Compound & Symmetry & Case & Theory & Remark & Vertical emission energy for radiative capture of an electron by the defect in charge state -1 [eV] & Optical ionization energy (vertical) for electron detrapping from charge -2 [eV] \\
\hline
monoclinic HfO2 & P21/c & W on Hf's site next to a vacancy of Hf, net spin 1 μB at charge -1 and 0 μB at charge -2 & DD-r2SCAN & one charge is never the lowest (negative U); such values missed their lab check & 2.92 & 6.09 \\